RPBE on rescaled r²SCAN geometries predicts that a free-standing 0.16 nm thick (100) film of Mo (Im-3m) (1 atomic layer) (remark: this method missed its lab check on elements' work functions; the relaxation wasn't fully converged) has a work function of 4.10 eV. DFT (r2SCAN) predicts that a freestanding 1.08-nm-thick (111)-oriented thin film of RhSi (rhodium silicide) (P2$_{1}$3, #198) (16 atomic layers, unlike faces with the top one Rh-terminated and cut 0.81 Å above the next Si layer) (remark: this method missed its lab check on elements' work functions) has an electron work function W, mean of the top and bottom sides of 4.87 eV.